Simulation summary

Calculations on MoCl5 adsorbed on a full inhibitor layer of bis(dimethylamino)dimethylsilane (bound by SiMe2(NMe2)2 + H* → SiC4H12N* + C2H7N; 2.0 per nm²) on β-Si₃N₄(0001) with 6.0 OH/nm² and 6.0 NH/nm² (A = 1.50 nm² per cell) with transition-state theory on HSE06-D3(BJ)//r2SCAN+rVV10 (remark: not checked against measurements; the slab has a lower form; with estimated vibrations) yield a log10(k_des/s⁻¹) for molecular desorption at 250 °C of 12.3.
Calculations on the initial uptake of RuO4 with no inhibitor on bare Ru(0001) versus hydroxylated hexagonal La2O3(0001), with 10.0 OH per nm² (precursor at 10 Pa) with transition-state theory on optB88-vdW//r2SCAN+rVV10 (no better than guessing on published processes) (remark: r2SCAN+rVV10 missed its lab check on sticking probabilities; first steps on ideal surfaces, not a film's selectivity; the limits are for a further step that takes 1 s or no time; the slab has a lower form; this approach missed its lab check on selectivity; uptake on Ru(0001) may be too high) yield a lower limit of the common logarithm of the Ru(0001)-to-La₂O₃ uptake-rate ratio at 150 °C of 0.1, a lower limit of the common logarithm of the Ru(0001)-to-La₂O₃ uptake-rate ratio at 250 °C of 0.5, a lower limit of the common logarithm of the Ru(0001)-to-La₂O₃ uptake-rate ratio at 350 °C of 1.1, an upper limit of the log10 uptake-rate ratio Ru(0001)/La₂O₃ at 150 °C of 8.5, an upper limit of the log10 uptake-rate ratio Ru(0001)/La₂O₃ at 250 °C of 10.2 and an upper limit of the log10 uptake-rate ratio Ru(0001)/La₂O₃ at 350 °C of 11.4.
With HSE06-D3(BJ)//r2SCAN+rVV10, we obtain for the reaction O-H* + MoCl5 → O-MoCl4* + HCl on hydroxylated wurtzite ZnO(0001), with 5.6 bridging OH per nm² (1.08 nm² cell) (remark: not checked against measurements; the polar slab has an unscreened field) an energy change of reaction from isolated reactants to adsorbed products of -3.58 eV, a reaction energy including product desorption, relative to the separated reactants of -3.23 eV and a byproduct desorption energy, E_des of 0.34 eV.
With transition-state theory on HSE06-D3(BJ)//r2SCAN+rVV10, we obtain for tricarbonyl(trimethylenemethane)ruthenium adsorbed on a full inhibitor layer of phenylphosphonic acid (bound by PhPO3H2 + OH* → PC6H6O3* + H2O; 3.4 per nm²) on non-crystalline SiO₂ with 4.1 surface OH groups per square nanometer (lateral cell area 1.45 nm², under 10 Pa of gas) (remark: not checked against measurements; one patch of a glass that a learned potential made; the slab has a lower form; with estimated vibrations) a log10 of the equilibrium site occupancy (fraction of sites) by the intact molecule at 250 °C, neglecting reactions of -8.7.
Calculations on the reaction [C2H5S]* + Hf(NMe2)4 → NMe2* + [C2H5S]Hf(NMe2)3 (Hf(NMe2)4 = tetrakis(dimethylamido)hafnium) at a full inhibitor layer of diethyl disulfide (bound by Et2S2 → 2 C2H5S*; 2.5 per nm²), less one molecule per cell, on bare (0001) face of ruthenium (lateral cell area 1.57 nm², under 10 Pa of gas) with transition-state theory on optB88-vdW//r2SCAN+rVV10 (remark: not checked against measurements; an unconfirmed saddle; with estimated vibrations) yield a lg(k/s⁻¹) for the reaction starting from the adsorbed state, 250 °C of 4.8.
With r2SCAN+rVV10, we obtain for the reaction Hf(NMe2)4 → Hf(NMe2)3* + NMe2* (Hf(NMe2)4 = tetrakis(dimethylamido)hafnium) at a full inhibitor layer of isopropanol (bound by iPrOH → C3H7O* + ½ H2; 3.4 per nm²) on bare (111) face of copper (A = 1.48 nm² per cell) (remark: not checked against measurements; the inhibitors move aside, over an unknown barrier) an energy change of reaction from isolated reactants to adsorbed products of 1.27 eV.
Calculations on trichloro(cyclopentadienyl)hafnium adsorbed on a full inhibitor layer of aniline (bound by aniline + OH* → C6H6N* + H2O; 4.2 per nm²), less one molecule per cell, on amorphous HfO2 with 6.7 OH per nm² (1.19 nm² cell) with r2SCAN+rVV10 (remark: not checked against measurements; one patch of a glass that a learned potential made) yield a molecular adsorption energy (negative if bound) of -0.79 eV.
Calculations on MoF6 adsorbed on a full inhibitor layer of butanethiol (bound by BuSH → C4H9S* + ½ H2; 5.9 per nm²) on bare (110) face of molybdenum (A = 1.54 nm² per cell) with transition-state theory on optB88-vdW//r2SCAN+rVV10 (remark: not checked against measurements; each molecule is taken to wait as the bound ion; the adsorbed precursor is ionized, so this holds only at about one per cell; with estimated vibrations) yield an Arrhenius E_a for molecular desorption at 400 °C of 1.28 eV, a log10(k_des/s⁻¹) for molecular desorption at 250 °C of 3.0, a log10(k_des/s⁻¹) for molecular desorption at 400 °C of 5.8 and a log10(k_des/s⁻¹) for molecular desorption at 550 °C of 7.5.
With transition-state theory on optB88-vdW//r2SCAN+rVV10, we obtain for the reaction O-H* + Hf(OiPr)4 → O-Hf(OiPr)3* + iPrOH (Hf(OiPr)4 = tetraisopropoxohafnium) on non-crystalline Al₂O₃ with 7.2 surface OH groups per square nanometer (lateral cell area 2.22 nm², under 10 Pa of gas) (remark: r2SCAN+rVV10 missed its lab check on sticking probabilities; a lower path may exist; one patch of a glass that a learned potential made; the slab has a lower form) a log10 k_r (reverse reaction, k_r in s⁻¹) at 250 °C of 8.9.
With optB88-vdW//r2SCAN+rVV10, we obtain for the reaction HfCp(NMe2)3 → Hf(C5H5)(NMe2)2* + NMe2* (with further changes of bonds; HfCp(NMe2)3 = (cyclopentadienyl)tris(dimethylamido)hafnium) on adsorbate-free (010) face of NiSi (Miller indices referred to the Pnma cell with b shortest) (A = 1.13 nm² per cell) (remark: not checked against measurements; other bonds change too; the slab has a lower form) an energy change of reaction from isolated reactants to adsorbed products of -1.86 eV.
With r2SCAN+rVV10, we obtain for the reaction Co(CO)3(NO) → O* + C3CoNO3* on bare (100) face of TiN (A = 1.16 nm² per cell) (remark: its electronic state is in doubt; other bonds change too) a Bader atomic charge of the N atom taking part in the reaction, at the transition state of -0.79 e and a Bader atomic charge of the O atom taking part in the reaction, at the transition state of -0.79 e.
Calculations on the reaction Hf(NMe2)4 → C8H23HfN4* + H* (by C-H scission, on the surface's metal atoms; Hf(NMe2)4 = tetrakis(dimethylamido)hafnium) at a full inhibitor layer of 3-hexyne (bound by hexyne → C6H9* + ½ H2; 3.2 per nm²), less one molecule per cell, on bare c-TaN(100) (distorted) (A = 1.54 nm² per cell) with r2SCAN+rVV10 (remark: not checked against measurements; its electronic state is in doubt; the ideal slab's distortion is peculiar to this cell) yield an energy change of reaction from isolated reactants to adsorbed products of -0.89 eV.